YbCs2Cl4 [I4/mmm, No. 139] | GGA-PBEsol (remark: doubtful) | computed widest gap near the Fermi level 0.567 eV | computed gap between filled and empty levels 0.567 eV
In4N3P [P3m1, No. 156] | v2-sregTM | density of states within about 0.4 eV of the Fermi level 0.079 states/eV per atom